decomposition of surface-bound cyclo[C(CH(CH₃)₂)CH(O)CHC(CH₂)CHCH] to adsorbed cyclo[C(C(CH₃)₂)CH(O)CHC(CH₂)CHCH] and adsorbed H over Ru(0001) by harmonic transition-state theory on RPBE//rev-vdW-DF2 -> 200 °C forward rate constant, log10(k/s⁻¹) 4.4, 300 °C forward rate constant, log10(k/s⁻¹) 6.0, 400 °C forward rate constant, log10(k/s⁻¹) 7.1, 300 °C reverse rate constant per site at unit coverages, log10(k/s⁻¹) 7.9